Formula & Case & Theory & Remark & Result \\
\hline
Si$_{0.5}$Ge$_{0.5}$(100)-(2×1) fully H-terminated on the dimers, with 4.9 Cl per nm² on former H sites & recoil ejection of GeCl from the surface, kick along the outward normal to the group GeCl as a whole, which has 2 Ge-Si and 1 Ge-Ge bonds to the surface and whose Ge lies 2.10 Å below the highest atom, 1.22 nm² cell at 0 K, one trajectory after a recoil of 7.221 eV & r2SCAN molecular dynamics & - & net potential-energy increase ΔE$_p$ after 16.19 fs 0.93 eV; net potential-energy increase ΔE$_p$ after 31.59 fs 2.42 eV; net potential-energy increase ΔE$_p$ after 51.39 fs 3.78 eV; net potential-energy increase ΔE$_p$ after 75.59 fs 4.42 eV; net potential-energy increase ΔE$_p$ after 104.19 fs 4.74 eV; net potential-energy increase ΔE$_p$ after 139.39 fs 5.31 eV \\
a-InGaZnO$_4$ surface at a coverage of 6.9 OH/nm² & band of the Ga-O stretch of O bonded to Ga and Si (the higher in wavenumber of 2 such; one mode per cell) at the reacting site after the step O-H* + O-Si(SiCl3)Cl2* → (O)2Si(SiCl3)Cl* + HCl (earlier: Si2Cl6 binds at O-H and loses Cl as HCl; SiCl3 = trichlorosilyl), simulation cell of 1.2 nm² & rev-vdW-DF2 & such values missed their lab check in r2SCAN+rVV10; one small patch, and a learned potential made the glass; the product may have lower forms & harmonic normal-mode frequency 571 cm⁻¹ \\
shorted capacitor of wurtzite Al0.67Sc0.33N (0001) on Al(111) and under Ru(0001) & 8 cation planes thick, ordered alloy with zigzag chains of the rarer cation, fcc Al and hcp Ru strained to fit the film, abrupt single-domain model, polarized toward the top interface & RPBE on r2SCAN+rVV10 geometries & the same calculation in HSE06 missed its lab check; an electrode reconstructed & electron barrier Φ$_e$ at the interface with negative bound polarization charge 0.97 eV; n-type Schottky barrier with polarisation pointing towards the interface 1.65 eV; φ$_{Bp}$ at the interface where P points from the electrode into the film 2.13 eV; φ$_{Bp}$ at the interface where P points from the film into the electrode 1.45 eV \\
pristine GaN(10$\bar{1}$0) & surface Ga atom (bonded to 3 N, and to As of the adsorbate; 0.1 Å below the adsorbate-free surface's top heavy atom) beside intact adsorbed AsH3, coverage = 1.01/nm2 & r2SCAN ΔSCF on r2SCAN+rVV10 geometries & its lab check passed, but had no case like this & ΔE$_B$(Ga 2p3/2) relative to the substrate line 0.41 eV; ΔBE_initial(Ga 2p3/2) vs. substrate peak 0.43 eV; ΔBE_final(Ga 2p3/2) vs. substrate peak -0.02 eV \\
aqueous cleavage of the Si-O bond of SiH(SiH3)2-OH (a cluster model of silicon) by F⁻ & associative attack at 1 molar etchant, with 3 more water molecules included explicitly & ωB97M-V/SMD//B3LYP-D4 & this method missed its lab check; the change with temperature is unreliable; rough, as its top isn't a saddle & log10(k$_{Eyring}$/s⁻¹) per bond at 80 °C with 1 mol/L etchant -1.6 \\
(10$\bar{1}$4) NiCl$_2$ & ligand transfer Cl* + Sn(acac)2 → acac* + SnCl(acac), which hands acac to a top Ni atom (originally bonded to 5 Cl), cell area 1.44 nm² & ωB97M-V//r2SCAN+rVV10 & not checked against measurements; crowded by its periodic images & binding energy of the reactant on the surface before reaction (negative if bound) -1.70 eV \\
zinc on the aluminum site near the interface of a-Al$_2$O$_3$ on a-InGaZnO$_4$ & 0.0 Å deep in the a-InGaZnO$_4$ layer measured from interface 1, bonded to 5 O & HISS & one site in one model; a metastable level in HSE06; the same calculation in HSE06 missed its lab check & ε(0/-1) − E$_{VBM}$, a-InGaZnO$_4$ 1.73 eV \\
the aqueous cleavage of the Sn-O bond of Sn(OH)3-OZn(OH)(H2O)2 (a cluster model of an oxide of In, Ga, Zn or Sn, such as IGZO or ITO) by H2O2 (keeping its O-O bond) & 3 further explicit waters, etchant at 1 mol/L, an alternative to the lowest path found, a path on which the metal first binds the new group & r2SCAN-D4/SMD//B3LYP-D4 & this method missed its lab check; the metal has fewer neighbors than in many solids, so may react far more easily than its film; the metal may hold too few waters; ωB97M-V's barriers on metals are below measured ones; forms with a further bridge, which can be much lower, were left out & ΔG‡ at 25 °C (maximum rise in G from the reactants or any prior minimum) 48.6 kJ mol⁻¹ \\